Calculations on the Cd_Si defect in zinc-blende SiGe in F-43m (an ordered alloy, charge 0, spin 1, about C3v symmetry, nucleus: Si with 4 Ge at 2.40 Å, 5.96 Å from the atom with the most spin, mean of 6 alike) with PBEsol on HSE06 geometries (remark: the ground state is unsure; probably depends on the cell's size; the isotropic part lacks core polarization) yield an isotropic hyperfine interaction with the ²⁹Si nucleus of -2.99 MHz and a ²⁹Si anisotropic hyperfine parameter b (with A∥ = a + 2b) of -1.18 MHz.
With r²SCAN on HSE06 geometries, we obtain for the F_i–Sc_Si pair in 4H-silicon carbide in P6_3mc (4H polytype, charge +1, spin 1/2, on the quasi-cubic site of Si, about Cs symmetry, nucleus: Si with 4 C at 1.84 to 1.97 Å and 1 Sc at 2.60 Å, 1.88 Å from the atom with the most spin) (remark: the isotropic part lacks core polarization) an isotropic hyperfine interaction with the ²⁹Si nucleus of 18.7 MHz and a ²⁹Si anisotropic hyperfine parameter b (with A∥ = a + 2b) of -1.03 MHz.